DFT results

Calculations on ordered CsFe2Sb0.5P1.5 (space group Amm2) with r²SCAN (remark: doubtful: the cell and its end members may not have kept one structure) yield a ΔH_mix relative to CsFe2P2 (I4/mmm) and CsFe2Sb2 (I4/mmm) of 77.95 meV atom⁻¹.

Calculations on Cu substituting for Cr in beta-Cr2N (space group P-31m) (1 in 18) with r²SCAN yield a unit-cell edge length a of 4.730 Å, a unit cell dimension c of 4.419 Å, a mean distance between the dopant and its 3 nearest neighbours of 2.050 Å and a per-atom volume change ΔV/V0 of 0.361 %.

Calculations on YPdGa2Al4 (space group P4/mmm) with r²SCAN yield an average volume per atom of 18.1 Å3/atom.

Calculations on the (11-20) face of FrK2H3 (space group P-3m1) (thickness t = 8.3 Å) with PET-MAD-S 1.6+D3(BJ) (machine-learned potential) yield a surface energy σ of 0.29 J/m2.

Calculations on YAgAl2 (space group C2/m) with r²SCAN yield a unit-cell edge length a of 9.618 Å, a unit cell dimension b of 5.553 Å and a unit cell dimension c of 9.327 Å.

Calculations on the (100) face of Cu8P (space group I4/mmm) (thickness t = 15.1 Å) with r²SCAN yield a work function φ of 4.29 eV.

With r²SCAN, we obtain for a neutral P vacancy in SrCaZnPAs (space group Cmc21) (30-atom cell) an average outward displacement of the defect's nearest neighbors of -0.003 Å and a largest displacement of a host atom of 0.252 Å.

Calculations on an Ag-for-Co substitution (next to 4 Mn and 8 Ni) in MnFeCo2Ni4 (space group P4/mmm) (1 out of 8) with AM05 yield a density of states within about 0.4 eV of the Fermi energy of 1.035 states/eV per atom, a spin polarization ratio near the Fermi energy of -28.13 %, a net spin magnetisation per cell of 44.46 Bohr magnetons and a largest single-site spin moment (m_max) of 3.180 Bohr magnetons.

With r2SCAN+SOC, we obtain for the (100) surface of Zr8Au (space group I4/mmm) (9.5 Å film) a work function φ of 3.42 eV.

With PBEsol+DMFT, we obtain for a F-for-O substitution in La4MnOS6 (space group P6_3mc) (1 out of 4) (remark: not the ground state) a largest lasting magnetic moment of any d shell in the paramagnetic regime of 4.761 Bohr magnetons and a largest instantaneous d-shell magnetic moment of 4.787 Bohr magnetons.

Calculations on a Mn-for-W substitution in Ba2WO5 (space group Pnma) (1 out of 4) with HSE06 yield a calculated HOMO-LUMO energy gap ΔEHL of 0.763 eV, a net spin magnetisation per cell of 1 Bohr magnetons and a largest single-site spin moment (m_max) of 1.458 Bohr magnetons.

With GGA-PBEsol, we obtain for Co3RuNi4Si4 (space group Pm) a ΔH_mix relative to CoNiSi (Pnma) and RuNiSi (Pnma) of 18.94 meV atom⁻¹, a Poisson's ratio (Voigt–Reuss–Hill average) of 0.332, a speed of sound (longitudinal, polycrystalline) of 6.563 km/s, a polycrystalline transverse sound velocity of 3.295 km/s and an elastic-constant Debye temperature TD of 497.0 K.

With vdW-DF2, we obtain for a neutral Zr vacancy defect in Cs2ZrO3 (space group Cmcm) (supercell size: 36 atoms, reference: pure elements) (remark: doubtful: it includes the strain energy of another functional's geometry) a defect formation enthalpy ΔHf of 14.97 eV.

Calculations on a neutral Ru vacancy defect in TaRu3 (space group P6_3/mmc) (supercell of 24 atoms) with optB88-vdW yield a density of states within about 0.4 eV of the Fermi energy of 1.095 states/eV per atom.

With GGA-PBEsol, we obtain for a (110)-oriented film of Pd5Sn (parent-cubic {111} orientation, thickness of about 9 Å, with replacement of the outermost palladium by copper) a mean nearest-neighbour (NN) spacing of 2.599 Å, a vertical height h between the lowest and highest atoms of 6.880 Å and a first-neighbor distance from a substitutional site to the film's host atoms of 2.527 Å.

Calculations on a neutral Mo vacancy (site 3 of 3) in Mo3VSe8 (space group Pmm2) (24-atom cell, from the pure elements) with HSE06 (remark: doubtful: it includes the strain energy of another functional's geometry) yield a defect formation enthalpy ΔHf of 6.22 eV.

With HSE06, we obtain for the (110) surface of MnFe5Ni4 (space group P4mm) (5.2 Å film) a largest single-site spin moment (m_max) of 4.258 Bohr magnetons.

With HSE06, we obtain for the (11-20) face of Ti2Ru4PtAl3 (space group R3m) (thickness t = 6.4 Å) (remark: doubtful: it includes the strain energy of another functional's geometry) a surface energy σ of 2.71 J/m2.

With MACE-MPA-0 (machine-learned potential), we obtain for ordered Al0.5Ga0.5P0.25Sb0.75 (space group Amm2) an average volume per atom of 27.3 Å3/atom.

Calculations on SrIrIn2Ga2 (space group Pmma) with PET-OMat-S (machine-learned potential) yield a lowest zone-center optical phonon frequency (negative if imaginary) of 49.96 cm^-1.

Calculations on a neutral Ba vacancy defect (site 1 of 2) in KBa2TlI6 (space group R3) (supercell of 30 atoms) with BEEF-vdW yield a net spin magnetisation per cell of 1.964 Bohr magnetons and a largest single-site spin moment (m_max) of 0.189 Bohr magnetons.

With PBEsol+D3(BJ), we obtain for ordered Au2C3Se1.5S1.5 (space group P1) (remark: doubtful: it includes the strain energy of another functional's geometry) an E_form of 0.33 eV atom⁻¹.

With GGA-PBEsol, we obtain for Sc5Sb3PSe (space group Cm) an E_form of -1.21 eV atom⁻¹.

Calculations on the (010) face of La3NiSi3 (space group Imm2) (thickness t = 6.5 Å) with GGA-PBEsol yield a surface energy σ of 1.43 J/m2.